1. PtSeSr$_{2}$ (R$\bar{3}$m, no. 166): PBEsol (remark: doubtful) orientationally averaged electronic relative permittivity ε$_{r}$,∞ 8.513, directionally averaged long-wavelength refractive index 2.918
2. AlAs$_{2}$Ga$_{2}$P (I$\bar{4}$m2, no. 119), +1% axial strain in the [100] direction: PBEsol (remark: doubtful) orientationally averaged electronic relative permittivity ε$_{r}$,∞ 11.26, directionally averaged long-wavelength refractive index 3.355
3. Ba$_{2}$GeO$_{6}$Sn (P2$_{1}$, no. 4): r2SCAN orientationally averaged electronic relative permittivity ε$_{r}$,∞ 3.263, directionally averaged long-wavelength refractive index 1.806
4. AgAuCs$_{2}$K$_{2}$Sb$_{2}$ (P$\bar{1}$, no. 2): HLE16 orientationally averaged electronic relative permittivity ε$_{r}$,∞ 5.394, directionally averaged long-wavelength refractive index 2.323
5. Cs$_{2}$K$_{2}$P$_{2}$Zn (R$\bar{3}$m, no. 166), under biaxial strain of +0.75% in the (11$\bar{2}$0) plane: PBEsol (remark: doubtful) orientationally averaged electronic relative permittivity ε$_{r}$,∞ 5.051, directionally averaged long-wavelength refractive index 2.247
6. CdHgS$_{4}$Se$_{2}$Zn$_{4}$ (Cm, no. 8): PBEsol (remark: doubtful) orientationally averaged electronic relative permittivity ε$_{r}$,∞ 7.394, directionally averaged long-wavelength refractive index 2.719
7. Ca$_{3}$MgO$_{4}$ (Cmmm, no. 65): HLE16 orientationally averaged electronic relative permittivity ε$_{r}$,∞ 3.279, directionally averaged long-wavelength refractive index 1.811
8. Cd$_{4}$Mg$_{2}$S$_{3}$SeTe$_{2}$ (P1, no. 1): r2SCAN orientationally averaged electronic relative permittivity ε$_{r}$,∞ 5.541, directionally averaged long-wavelength refractive index 2.354